Simulation summary

Task: estimate the MACE-MPA-0 (machine-learned potential) result for Nb2FeIr (space group P4/mmm).
Answer: E_form -0.18 eV/atom

Q: What does PET-OMAD-S (machine-learned potential) give for Cd2Zn8Se3STe6 (space group Pm)?
A: The E_form is -0.46 eV/atom.

Task: estimate the TM result for HfPdAs (space group P-62m, #189).
Answer: E_form -0.88 eV/atom

Q: What does MACE-MPA-0 (machine-learned potential) give for V3WSi2C6 (space group P3m1, #156)?
A: The E_form is 0.06 eV/atom.

Q: What does HSE06 give for Y2FePt3Si4 (space group P-4m2)?
A: The E_form is -1.01 eV/atom.

Task: estimate the LDA result for W2Si3C5 (space group Imm2, #44).
Answer: E_form 0.37 eV/atom

Task: estimate the r2SCAN result for KGaSe2 (space group I-42d).
Answer: E_form -1.09 eV/atom

Task: estimate the r2SCAN result for In3GaPAs3 (space group Cm, #8) (remark: doubtful: it includes the strain energy of another functional's geometry).
Answer: E_form -0.39 eV/atom

Task: estimate the TPSS result for Hf2Ta3N4 (space group P-3m1, #164).
Answer: E_form -1.31 eV/atom

Q: What does rev-vdW-DF2 give for Ga2AlAsN2 (space group C2221, #20)?
A: The E_form is -0.46 eV/atom.

Task: estimate the HSE06 result for Ba3Sr3Zn2CdGa3 (space group Imm2, #44).
Answer: E_form -0.26 eV/atom

Q: What does HSE06 give for Ca3OTe2 (space group P-3m1)?
A: The E_form is -1.91 eV/atom.

Q: What does r2SCAN+rVV10 give for FeAg3 (space group Pm-3m, #221) (remark: not the ground state)?
A: The E_form is 0.37 eV/atom.

Q: What does r2SCAN give for La3V2O7 (space group I4/mmm, #139) (remark: not the ground state)?
A: The E_form is -3.25 eV/atom.

Task: estimate the r2SCAN result for ZrTaV4 (space group I212121, #24).
Answer: E_form -0.01 eV/atom

Q: What does r2SCAN give for HfPtCuIn (space group P4222, #93)?
A: The E_form is -0.51 eV/atom.

Q: What does HSE06 give for Pb3SiC6 (space group R3m, #160) (remark: doubtful: it includes the strain energy of another functional's geometry)?
A: The E_form is 1.64 eV/atom.

Task: estimate the SCAN result for BaGe7P12 (space group R-3, #148) (remark: doubtful: it includes the strain energy of another functional's geometry).
Answer: E_form -0.20 eV/atom

Task: estimate the WC result for tricesium hexafluoroaluminate (space group Fm-3m, #225).
Answer: E_form -3.14 eV/atom

Task: estimate the MS2 result for In3AsS3 (space group Cm, #8) (remark: doubtful: it includes the strain energy of another functional's geometry).
Answer: E_form -0.49 eV/atom

Task: estimate the LDA result for RuCo (space group Pmma) (remark: doubtful: it includes the strain energy of another functional's geometry).
Answer: E_form 0.09 eV/atom

Q: What does HSE06 give for Ni3Au2CuSn2 (space group Pm, #6) (remark: doubtful: it includes the strain energy of another functional's geometry)?
A: The E_form is -0.04 eV/atom.

Q: What does rVV10 give for Fe3SiTe2 (space group P63/mmc, #194)?
A: The E_form is -0.13 eV/atom.

Task: estimate the r2SCAN+rVV10 result for Ti2SnHfS8 (space group P3m1).
Answer: E_form -1.39 eV/atom